monoclinic FeP2O7 [No. 11]
functional: r2SCAN+U
Fe 3d PDOS per atom integrated over occupied states: 5.6
occupied Fe 3d band centre relative to E_F: -5.63 eV
P 3p PDOS per atom integrated over occupied states: 1.0
occupied P 3p band centre relative to E_F: -5.23 eV
O 2p PDOS per atom integrated over occupied states: 5.0
occupied O 2p band centre relative to E_F: -2.94 eV

Cr3AlC2 [P63/mmc]
functional: r2SCAN
Cr 3d PDOS per atom integrated over occupied states: 5.0
occupied Cr 3d band centre relative to E_F: -2.68 eV
Al 3p PDOS per atom integrated over occupied states: 2.2
occupied Al 3p band centre relative to E_F: -3.45 eV
C 2p PDOS per atom integrated over occupied states: 3.3
occupied C 2p band centre relative to E_F: -4.49 eV

tetragonal Sr2Ag4Ga3Al [No. 115]
functional: r2SCAN
Ag 4d PDOS per atom integrated over occupied states: 9.7
occupied Ag 4d band centre relative to E_F: -5.30 eV
Ga 4s PDOS per atom integrated over occupied states: 1.5
occupied Ga 4s band centre relative to E_F: -6.24 eV
Ga 4p PDOS per atom integrated over occupied states: 2.7
occupied Ga 4p band centre relative to E_F: -2.28 eV

monoclinic Rb2Pd2US4 [No. 12]
functional: r2SCAN
Rb 4p PDOS per atom integrated over occupied states: 6.0
occupied Rb 4p band centre relative to E_F: -11.81 eV
Pd 4d PDOS per atom integrated over occupied states: 9.2
occupied Pd 4d band centre relative to E_F: -2.57 eV
U 6d PDOS per atom integrated over occupied states: 2.6
U 5f PDOS per atom integrated over occupied states: 2.9

Rb6AuH2Cl3 [C2/m]
functional: r2SCAN+rVV10
Cl 3p PDOS per atom integrated over occupied states: 5.8
normalized first moment of the occupied Cl 3p projected density of states about the VBM: -2.42 eV

tetragonal La5Bi4As [No. 139]
functional: r2SCAN+rVV10
La 5d PDOS per atom integrated over occupied states: 1.9
La 4f PDOS per atom integrated over occupied states: 0.2
occupied La 4f band centre relative to E_F: -1.18 eV
Bi 6s PDOS per atom integrated over occupied states: 1.6
occupied Bi 6s band centre relative to E_F: -10.18 eV
Bi 6p PDOS per atom integrated over occupied states: 3.7

orthorhombic KSrNb2O6F [No. 71]
functional: r2SCAN
F 2p PDOS per atom integrated over occupied states: 5.7
normalized first moment of the occupied F 2p projected density of states about the VBM: -4.16 eV

LaFe4Si4 [I4/m]
functional: r2SCAN
Si 3p PDOS per atom integrated over occupied states: 2.9
occupied Si 3p band centre relative to E_F: -4.01 eV

Ag4ZnSn [P4/mmm]
functional: r2SCAN
Ag 4d PDOS per atom integrated over occupied states: 9.9
occupied Ag 4d band centre relative to E_F: -4.98 eV
Zn 3d PDOS per atom integrated over occupied states: 10
occupied Zn 3d band centre relative to E_F: -7.79 eV
Sn 5s PDOS per atom integrated over occupied states: 1.6
occupied Sn 5s band centre relative to E_F: -7.08 eV

tetragonal Ca2Pt7InP3 [No. 119]
functional: r2SCAN
Pt 5d PDOS per atom integrated over occupied states: 9.0
occupied Pt 5d band centre relative to E_F: -3.85 eV
In 5s PDOS per atom integrated over occupied states: 1.2
occupied In 5s band centre relative to E_F: -6.74 eV
In 5p PDOS per atom integrated over occupied states: 2.2
occupied In 5p band centre relative to E_F: -4.84 eV

orthorhombic Cs2AgP [No. 63]
functional: r2SCAN+rVV10
Cs 5p PDOS per atom integrated over occupied states: 5.9
normalized first moment of the occupied Cs 5p projected density of states about the VBM: -9.84 eV
Ag 4d PDOS per atom integrated over occupied states: 9.8
normalized first moment of the occupied Ag 4d projected density of states about the VBM: -4.22 eV
P 3p PDOS per atom integrated over occupied states: 4.6
normalized first moment of the occupied P 3p projected density of states about the VBM: -1.20 eV

rhombohedral V2PtN [No. 166]
functional: r2SCAN
V 3d PDOS per atom integrated over occupied states: 3.7
occupied V 3d band centre relative to E_F: -2.82 eV
Pt 5d PDOS per atom integrated over occupied states: 8.9
occupied Pt 5d band centre relative to E_F: -3.89 eV
N 2p PDOS per atom integrated over occupied states: 4.1
occupied N 2p band centre relative to E_F: -6.78 eV

orthorhombic CsBBr3 [No. 58]
functional: r2SCAN+rVV10
Cs 5p PDOS per atom integrated over occupied states: 6.0
normalized first moment of the occupied Cs 5p projected density of states about the VBM: -6.75 eV
B 2p PDOS per atom integrated over occupied states: 2.2
Br 4p PDOS per atom integrated over occupied states: 5.3
normalized first moment of the occupied Br 4p projected density of states about the VBM: -1.74 eV

K2RuCl4F2 [C2/m]
functional: r2SCAN
F 2p PDOS per atom integrated over occupied states: 5.5
normalized first moment of the occupied F 2p projected density of states about the VBM: -4.53 eV

orthorhombic Ti5Ta5Ge6 [No. 38]
functional: r2SCAN
Ge 4p PDOS per atom integrated over occupied states: 3.1
occupied Ge 4p band centre relative to E_F: -3.61 eV

K4Cu3(HAsO4)2(AsO4)2 [P21/c]
functional: r2SCAN+U
As 4s PDOS per atom integrated over occupied states: 0.5
normalized first moment of the occupied As 4s projected density of states about the VBM: -8.48 eV
As 4p PDOS per atom integrated over occupied states: 1.2
normalized first moment of the occupied As 4p projected density of states about the VBM: -4.61 eV
O 2p PDOS per atom integrated over occupied states: 5.0
normalized first moment of the occupied O 2p projected density of states about the VBM: -2.45 eV

tetragonal Ce(IO3)4 [No. 86]
functional: r2SCAN+rVV10
Ce 5d PDOS per atom integrated over occupied states: 1.3
normalized first moment of the occupied Ce 5d projected density of states about the VBM: -3.55 eV
Ce 4f PDOS per atom integrated over occupied states: 0.8
normalized first moment of the occupied Ce 4f projected density of states about the VBM: -1.30 eV
I 5p PDOS per atom integrated over occupied states: 2.2
normalized first moment of the occupied I 5p projected density of states about the VBM: -4.80 eV

orthorhombic Sr3CaSn16 [No. 44]
functional: r2SCAN
Sn 5s PDOS per atom integrated over occupied states: 1.6
occupied Sn 5s band centre relative to E_F: -6.91 eV
Sn 5p PDOS per atom integrated over occupied states: 2.7
occupied Sn 5p band centre relative to E_F: -2.81 eV

monoclinic K3Bi2PuTe6 [No. 12]
functional: r2SCAN+rVV10
Pu 5f PDOS per atom integrated over occupied states: 5.3
normalized first moment of the occupied Pu 5f projected density of states about the VBM: -0.54 eV
Te 5s PDOS per atom integrated over occupied states: 1.8
normalized first moment of the occupied Te 5s projected density of states about the VBM: -10.17 eV
Te 5p PDOS per atom integrated over occupied states: 4.7
normalized first moment of the occupied Te 5p projected density of states about the VBM: -1.69 eV

triclinic AgBi2NpO8 [No. 2]
functional: r2SCAN
Np 6d PDOS per atom integrated over occupied states: 1.7
normalized first moment of the occupied Np 6d projected density of states about the VBM: -4.15 eV
Np 5f PDOS per atom integrated over occupied states: 3.6
normalized first moment of the occupied Np 5f projected density of states about the VBM: -2.55 eV
O 2p PDOS per atom integrated over occupied states: 4.7
normalized first moment of the occupied O 2p projected density of states about the VBM: -2.89 eV

ScZrNiRu [F-43m]
functional: r2SCAN
Ru 4d PDOS per atom integrated over occupied states: 7.5
occupied Ru 4d band centre relative to E_F: -2.55 eV

triclinic Mn12O7F17 [No. 1]
functional: r2SCAN+U
Mn 3d PDOS per atom integrated over occupied states: 5.0
occupied Mn 3d band centre relative to E_F: -3.76 eV
O 2p PDOS per atom integrated over occupied states: 5.1
occupied O 2p band centre relative to E_F: -3.72 eV
F 2p PDOS per atom integrated over occupied states: 5.7
occupied F 2p band centre relative to E_F: -5.69 eV

monoclinic NaBa4B10O18ClF2 [No. 14]
functional: r2SCAN
Ba 5p PDOS per atom integrated over occupied states: 5.9
normalized first moment of the occupied Ba 5p projected density of states about the VBM: -10.20 eV
B 2p PDOS per atom integrated over occupied states: 1.1
normalized first moment of the occupied B 2p projected density of states about the VBM: -5.33 eV
O 2p PDOS per atom integrated over occupied states: 5.0
normalized first moment of the occupied O 2p projected density of states about the VBM: -3.08 eV

orthorhombic Mg3Rh2Si3 [No. 62]
functional: r2SCAN
Rh 4d PDOS per atom integrated over occupied states: 8.6
occupied Rh 4d band centre relative to E_F: -3.69 eV
Si 3p PDOS per atom integrated over occupied states: 3.2
occupied Si 3p band centre relative to E_F: -3.75 eV

monoclinic WCoB [No. 11]
functional: r2SCAN
W 5d PDOS per atom integrated over occupied states: 4.9
occupied W 5d band centre relative to E_F: -3.92 eV
Co 3d PDOS per atom integrated over occupied states: 7.8
occupied Co 3d band centre relative to E_F: -2.50 eV
B 2p PDOS per atom integrated over occupied states: 2.7
occupied B 2p band centre relative to E_F: -4.73 eV

monoclinic Mo2N3 [No. 8]
functional: r2SCAN
Mo 4d PDOS per atom integrated over occupied states: 4.1
occupied Mo 4d band centre relative to E_F: -4.52 eV
N 2p PDOS per atom integrated over occupied states: 3.9
occupied N 2p band centre relative to E_F: -4.61 eV

orthorhombic SrPd4B [No. 62]
functional: r2SCAN
Pd 4d PDOS per atom integrated over occupied states: 9.3
occupied Pd 4d band centre relative to E_F: -3.00 eV
B 2p PDOS per atom integrated over occupied states: 2.3
occupied B 2p band centre relative to E_F: -4.55 eV

orthorhombic perovskite LaGaO3
functional: r2SCAN
La 5d PDOS per atom integrated over occupied states: 1.1
normalized first moment of the occupied La 5d projected density of states about the VBM: -2.21 eV
La 4f PDOS per atom integrated over occupied states: 0.2
normalized first moment of the occupied La 4f projected density of states about the VBM: -1.41 eV
Ga 4s PDOS per atom integrated over occupied states: 0.5
normalized first moment of the occupied Ga 4s projected density of states about the VBM: -5.75 eV

tetragonal NaAcCd2O4 [No. 139]
functional: r2SCAN
O 2p PDOS per atom integrated over occupied states: 5.0
normalized first moment of the occupied O 2p projected density of states about the VBM: -1.80 eV

tetragonal Er5Tl3 [No. 140]
functional: r2SCAN
Er 5d PDOS per atom integrated over occupied states: 1.9
occupied Er 5d band centre relative to E_F: -1.70 eV
Tl 6s PDOS per atom integrated over occupied states: 1.3
occupied Tl 6s band centre relative to E_F: -7.11 eV
Tl 6p PDOS per atom integrated over occupied states: 2.6
occupied Tl 6p band centre relative to E_F: -1.80 eV

Ba2CoIrGa6 [R-3m]
functional: r2SCAN
Ba 5p PDOS per atom integrated over occupied states: 5.9
occupied Ba 5p band centre relative to E_F: -13.85 eV
Co 3d PDOS per atom integrated over occupied states: 8.0
occupied Co 3d band centre relative to E_F: -1.91 eV
Ir 5d PDOS per atom integrated over occupied states: 8.1
occupied Ir 5d band centre relative to E_F: -3.35 eV

tetragonal Co2HfIn [No. 123]
functional: r2SCAN
In 5p PDOS per atom integrated over occupied states: 2.5
occupied In 5p band centre relative to E_F: -3.42 eV